α-quartz silica (space group P3_221, trigonal), Ag incorporated on the Si sublattice, total spin moment of 1 μB in the -2 charge state and 0 μB in the -3 charge state, with a metastable structure in the -3 charge state / HSE (remark: an unsure charge correction; the carrier changes its orbital on the way; one vibration describes it poorly; such barriers missed their lab check, and real ones can be far lower) / classical electron trapping barrier from configuration-coordinate potential energy curves, defect charge -2 before capture 0.01 eV / Marcus-theory energy barrier to electron capture, initial charge -2 0.00 eV
Ge(110), with one H on each top Ge atom, after adsorbing 1.5 H per nm², 1.36 nm² cell / RPBE//r²SCAN+rVV10 (remark: a rebuilt layer, which a real surface needn't reach; r2SCAN+rVV10 missed its lab check on level shifts) / change in vacuum level on surface modification, aligned to the potential in the slab interior 0.04 eV
CH3CH2I* → C2H5* + I* on Ir(111) precovered with 7.8 Cl/nm², A = 1.03 nm² / harmonic transition-state theory on RPBE//rev-vdW-DF2 (remark: the barrier may be too high, as the path starts above the reactants' lowest state; the layer rearranges into a higher form than its reference, and a lower one may exist; the search may have missed a lower arrangement of the layer; a lower path, on which other bonds change too, may exist; the reactant is unbound in this method, so this means little) / log10 of the forward rate coefficient in s⁻¹ at 200 °C -8.3 / log10 of the forward rate coefficient in s⁻¹ at 300 °C -4.6 / log10 of the forward rate coefficient in s⁻¹ at 400 °C -1.9
(110) face of silicon whose topmost atoms each carry a single hydrogen atom, O atom (in C5H3F6O2; bonded to C, and to Si of the surface; accepting an H bond from O) of reacted hexafluoroacetylacetone (enol) (turned into C5H3F6O2 (with H from the slab, on Si)), coverage 0.80 × 10¹⁴ cm⁻² / PBEsol ΔSCF on r²SCAN+rVV10 geometries (remark: not checked against measurements; other products may be lower) / O 1s binding energy shift with respect to O bonded to C in Hhfac vapor -2.05 eV
β-gallium oxide, N incorporated on the O sublattice complexed with Zn incorporated on the Ga sublattice, charge +3, at a 4-fold site of Ga and a 3-fold site of O, C1 but nearly Cs symmetry, local vibrational mode: the highest of 2 / r²SCAN / fractional contribution of the defect's nitrogen atom to the kinetic energy of the mode 0.60 / fraction of the mode's kinetic energy on an O atom 1.38 Å from the defect's N (larger fraction of 2 such atoms) 0.20 / fractional contribution to the mode's kinetic energy from the smaller contributor of 2 oxygen atoms 1.38 Å from the defect's nitrogen 0.19
SiH2Cl2(ads) → SiHCl2(ads) + H(ads) on Si-terminated TaSi2(10-12), N(CH3)2-precovered at 3.9 nm⁻², A = 1.53 nm² / harmonic transition-state theory on optB88-vdW//rev-vdW-DF2 (remark: the same calculation in rev-vdW-DF2 missed its lab check on clean surfaces' barriers; the layer rearranges into a higher form than its reference, and a lower one may exist; the surface itself rearranges; getting through the layer probably has a higher barrier) / log10 of the reverse rate constant in s⁻¹ at 300 °C, per site at unit coverages 8.6
dissociation step [Bi(SO4)(H2O)6]⁺ = [Bi(SO4)(OH)(H2O)5] + H⁺ (aqueous), ligand, in any protonation state: sulfate / r²SCAN-D4/SMD//B3LYP-D4 with no outer waters and a literature proton hydration energy (remark: the same calculation in ωB97M-V/SMD missed its lab check; the method's mean absolute error on like measurements is 4.0 log units) / pK_a at 25 °C 1.8
a-InGaZnO4 at a surface coverage of 6.9 OH/nm², reaction O-H* + InCp → O-In* + CpH (first ligand exchange), simulation cell of area 1.16 nm² / transition-state theory on HSE06-D3(BJ)//r²SCAN+rVV10 (remark: r2SCAN+rVV10 missed its lab check on barriers; a higher saddle may lie on the way; one patch of a glass that a learned potential made) / common logarithm of the rate coefficient in s⁻¹ for reaction from the adsorbed state at T = 300 °C 7.7 / common logarithm of the rate coefficient in s⁻¹ for reaction from the adsorbed state at T = 400 °C 8.6
silicon monovacancy near the interface of Si3N4 with the (001) face of silicon, 5.4 Å into the Si from interface 1, at a site bonded to 4 Si / HSE (remark: one site in one model; this method missed its lab check) / E − Ev of Si for the vertical 0 → -1 transition 1.22 eV / ionic relaxation energy in charge state -1 after a vertical transition from charge state 0 0.26 eV / E − Ev of Si for the vertical -1 → 0 transition 0.70 eV / ionic relaxation energy in charge state 0 after a vertical transition from charge state -1 0.26 eV / ΔQ between the relaxed geometries of charge states 0 and -1 2.9 amu^½ Å
hydroxylated monoclinic ZrO2 (-111) facet with 4.5 μ-OH groups per nm², surface O atom (bonded to 3 Zr, and to Si of the adsorbate; 0.6 Å below the adsorbate-free surface's top heavy atom) beside intact adsorbed Si2Cl6, coverage 0.75 × 10¹⁴ cm⁻² / r²SCAN+rVV10 (remark: partly dissociated, with a bond stretched by over 18%; a bond of the surface opens) / distance from O to its nearest bonded Zr neighbour 2.30 Å / longest O–Zr bond 2.51 Å / surface–adsorbate O–Si bond length 1.73 Å
3C-SiC (space group F-43m), Sn on C's site, charge +2, 2 unpaired electrons, no free-carrier scattering, 1e20 defects/cm³, 300 K, relaxation-time approximation / HSE06 (partly with r²SCAN force constants) + T-matrix and Boltzmann transport (remark: the same calculation in r2SCAN missed its lab check on dopants that give free carriers; the defect's scattering is probably a little low; leaves out scattering by the defect's spin or reorientation; may not be converged in the phonon mesh; rough, as its electronic state depends on the k-points) / phonon frequency at 50% cumulative lattice thermal conductivity 1.9 THz / phonon mean free path at 50% cumulative thermal conductivity 1800 nm
MoSi2 (space group I4/mmm), Hf migration by the vacancy mechanism, on Mo's site, paired with a vacancy of Mo / r²SCAN / Q_Bader(Hf), lowest-energy state 1.21 e / magnetic moment of Hf in the lowest-energy state 0 μB / ground-state relaxation volume 3.7 Å3 / shortest Hf-Si distance in the lowest-energy state 2.63 Å / shortest Hf-Mo distance in the lowest-energy state 3.21 Å
Ru(EtCp)2 adsorbed on fluorinated monoclinic HfO2(001), with 7.6 bridging F per nm², not dissociated, surface concentration 0.95E14 cm-2 / HSE06-D3//r²SCAN+rVV10 (remark: not checked against measurements; one of several forms of this termination; the surface is metastable, as it has a lower form) / ΔE_ads (negative means binding) -1.16 eV
polar orthorhombic (Pca21) Hf0.5Zr0.5O2 with Zn on 3.12% of the cation sites and compensating vacancies on 1.56% of the O sites, (001) film at +2% biaxial strain, one quasi-random Zr16Hf15ZnO63 cell, uniform polarization reversal with oxygen crossing the cation planes, through Pbcm / GGA-PBEsol (remark: the same calculation in r2SCAN+rVV10 missed its lab check; real films switch at far lower fields) / intrinsic coercive field from the maximum slope of the switching path, forward 15.0 MV/cm / backward-switching intrinsic Ec, from the steepest gradient of the energy–polarization path 15.0 MV/cm
Si36F8O68 model of FSG (SiOF) containing 7 atom % F, reaction Si-O + H2S → Si-SH + H-O of one molecule with one Si-O bond, a single typical 1.61 Å bond between the attacked Si (bound to 4 O) and the leaving O (bound to 2 Si, bond angle 168°) / PBE0-D3(BJ) on r²SCAN+rVV10 geometries (remark: the glass is a bond-switching model) / calculated zone-centre energy gap of the cell prior to the molecule's arrival 8.47 eV / calculated Γ-point band gap of the supercell in the pre-reaction complex 6.21 eV / calculated electronic gap of the cell at k = 0 in the transition state (TS) 6.44 eV / calculated cell bandgap at the Γ point after the reaction 6.61 eV
bare tetragonal SrTiO3(001), TiO2-ended, etch step *Ti + *OH + HBr(g) → *Ti-Br + H2O(g) (HBr turning OH into H2O, with its Br going to Ti; once the site has reacted with 1 HBr), 1.21 nm² cell / RPBE//r²SCAN+rVV10 (remark: not checked against measurements; a barrierless path may exist; a higher saddle may lie on the way; the reference surface relaxed to a lower form) / overall barrier including desorption (largest rise from any state to a later one) 0.49 eV
amorphous In-Ga-Zn oxide (In:Ga:Zn = 2:1:2), In atom (bonded to 5 O; 3.96 Å from the defect) at an O vacancy (charge 0; the missing O was bonded to 2 In and 2 Ga; nearest metals In at 1.9 Å, Ga at 2.1 Å, Ga at 2.2 Å, In at 2.4 Å and Zn at 2.9 Å) / r²SCAN (remark: not checked against measurements; a learned potential made the glass; it may ionize in a larger cell; with the core hole its sign may differ) / initial-state In 1s core-level shift (CLS) from the mean In binding energy in the defect-free film 0.03 eV / initial-state In 1s core-level shift (CLS) from the same atom's binding energy in the pristine structure 0.00 eV
ZrSiO4 (space group I41/amd), B on Si's site / r²SCAN with HSE06 band edges + a polaron self-interaction correction (remark: a charge may not be stable; the host's gap may be too narrow; the carriers probably lie mostly on the host's atoms; this method missed its lab check) / (0/-) level relative to the valence band maximum 1.45 eV / (0/-) level's depth below the conduction band minimum 5.00 eV
pristine copper (111) substrate, C atom (bonded to 2 F, and to 2 Cu of the surface) of intact adsorbed CF2, coverage 1.14 × 10¹⁴ cm⁻² / PBEsol ΔSCF on r²SCAN+rVV10 geometries (remark: not checked against measurements) / work-function-corrected C 1s binding energy shift vs. C with 2 bonded F neighbours in CF2 vapour (Φ of the adsorbate-free surface added) -6.59 eV
bare (001) surface of C54-TiSi2, C atom (bonded to 3 H and N; C-N 1.44 Å) of intact adsorbed SiH(NMe2)3, coverage 0.64 × 10¹⁴ cm⁻² / r²SCAN ΔSCF on r²SCAN+rVV10 geometries (remark: not checked against measurements; the thin slab distorts; the surface is metastable, as it has a lower form) / EB(C 1s) + Φ(adsorbate-free surface) − EB(C 1s, C bonded to 3 H and N in gas-phase SiH(NMe2)3) -1.00 eV / initial-state part of the C 1s shift (relative to C bonded to 3 H and N in gaseous SiH(NMe2)3, after adding the adsorbate-free surface's work function) 1.31 eV / final-state (screening) part of the C 1s shift (relative to C bonded to 3 H and N in gaseous SiH(NMe2)3, after adding the adsorbate-free surface's work function) -2.31 eV
gas-phase dissociative ionization e⁻ + AlCl2(OPh) → AlCl2 + OPh⁺ + 2 e⁻ / CCSD(T)//ωB97X-D3(BJ) (remark: not checked against measurements) / thermochemical threshold Eth(0 K) 12.75 eV
titanium nitride (space group Fm-3m, cubic), atomic Cu adsorbate on the (100)-oriented surface, unreconstructed vicinal (501) surface, step along [010], 10.5 Å terraces, one Cu per 8.4 Å of step, Cu at mid-terrace bonded to 1 terrace N and 3 terrace Ti / GGA-PBEsol / z − z(unrelaxed terrace) 1.93 Å / closest Cu-N contact 1.97 Å
WO2(OH)-NHWO2OH + HF/H3O⁺ reaction (aq, W–N cleavage, cluster model of oxidized W nitride surface), 1 M preassembled etchant plus 3 more explicit water molecules, initial binding of the incoming ligand at the metal, not the lowest channel identified / ωB97M-V/C-PCM//B3LYP-D4 (remark: this method missed its lab check; the metal has fewer neighbors than in many solids, so may react far more easily than its film; the metal may hold too few waters; ωB97M-V's barriers on metals are below measured ones; forms with a further bridge, which can be much lower, were left out) / Δ‡G at 25 °C (greatest increase from the reactants or any preceding local minimum) 23.3 kJ/mol
reaction of SnCl4 with H2O2 to form Sn(OOH)Cl3 and HCl in the gas phase / transition-state theory with Eckart tunneling on ωB97M-V//ωB97X-D3(BJ) (remark: this method missed its lab check on rates) / log10 rate constant (cm3 molecule-1 s-1, 100 °C, high-P limit) -23.0 / log10 rate constant (cm3 molecule-1 s-1, 200 °C, high-P limit) -21.0 / log10 rate constant (cm3 molecule-1 s-1, 300 °C, high-P limit) -19.6 / log10 rate constant (cm3 molecule-1 s-1, 400 °C, high-P limit) -18.7